Simulation summary

With SevenNet-l3i5 (machine-learned potential), we obtain for InPt (space group Pm$\bar{3}$m) an elastic constant C11 of 132.5 GPa, an elastic constant C12 of 141.3 GPa and an elastic constant C44 of 15.60 GPa.
Calculations on AlCuNiZr (space group F$\bar{4}$3m) with EAM (force field) yield an elastic constant C11 of 101.0 GPa, an elastic constant C12 of 105.2 GPa and an elastic constant C44 of 50.25 GPa.
Calculations on Mn2CrCGe (space group I4/mcm) with SevenNet-l3i5 (machine-learned potential) yield an elastic constant C11 of 302.9 GPa, an elastic constant C12 of 179.3 GPa, an elastic constant C13 of 118.4 GPa, an elastic constant C33 of 235.3 GPa and an elastic constant C44 of -68.73 GPa.
Calculations on In$_{3}$NiRh$_{2}$ (space group P$\bar{3}$m1) with PET-OMat-S (machine-learned potential) yield an elastic constant C11 of 195.7 GPa, an elastic constant C12 of 113.7 GPa, an elastic constant C13 of 91.79 GPa, an elastic constant C33 of 216.9 GPa and an elastic constant C44 of 15.74 GPa.
With DFT (PBEsol), we obtain for PbZrO3 (space group R3c) (remark: doubtful: two programs disagree under PBEsol) an elastic constant C11 of 222.7 GPa, an elastic constant C12 of 105.8 GPa, an elastic constant C33 of 149.0 GPa, a Poisson's ratio (Hill average) of 0.293 and a longitudinal speed of sound in a polycrystal of 4.781 km/s.
Calculations on Ga$_{2}$Pd$_{4}$ScMg (space group R$\bar{3}$m) with SevenNet-0 (machine-learned potential) yield an elastic constant C11 of 159.8 GPa, an elastic constant C12 of 125.4 GPa, an elastic constant C13 of 110.6 GPa, an elastic constant C33 of 119.3 GPa and an elastic constant C44 of 11.16 GPa.
Calculations on RbKTlFeO4 (space group I-4) with MACE-MPA-0+D3(BJ) (machine-learned potential) (remark: not the ground state) yield an elastic constant C11 of 90.92 GPa, an elastic constant C12 of 29.60 GPa, an elastic constant C13 of 35.80 GPa, an elastic constant C33 of 36.94 GPa, an elastic constant C44 of 18.78 GPa and a highest zone-centre vibration of the computed cell of 613.0 cm⁻¹.
With PET-OMat-S (machine-learned potential), we obtain for CaCo2N2 (space group I4/mcm) (remark: doubtful: the cell is unstable against strain in DFT) an elastic constant C11 of 185.3 GPa, an elastic constant C12 of 400.6 GPa, an elastic constant C13 of 20.01 GPa, an elastic constant C33 of 87.26 GPa and an elastic constant C44 of 9.91 GPa.